- HfCp(NMe2)3 adsorbed on bare β-Ga2O3(010), intact molecule, surface coverage 0.73 nm^-2: r²SCAN+rVV10 (remark: partly dissociated, with a bond stretched by over 18%; the surface is metastable, as it has a lower form; a bond of the surface opens) adsorbate net charge from Bader analysis 0.35 e, vacuum level shift ΔE_vac due to adsorption -0.65 eV
- α-cristobalite SiO2(101) slab bearing 4.9 single silanols (≡Si-OH) per square nanometer of surface, band of the Si-O stretch of OH bonded to Hf and Si (mixed with the bend of OH bonded to Si; motion of the slab's own bonds; one mode per cell) at the reacting site after the step O-HfCl3* + Me2NNH2 → O-HfCl2(NHNMe2)* + HCl (earlier: HfCl4 binds at O-H and loses Cl as HCl), supercell cross-section 1.6 nm²: r²SCAN+rVV10 (remark: the product may have lower forms) mean bond distance of the stretching bonds 1.665 Å, longitudinal Cartesian force constant between the bonded atoms 20.1 eV/Å², fraction of the band's vibrational character from the assigned motion 43 %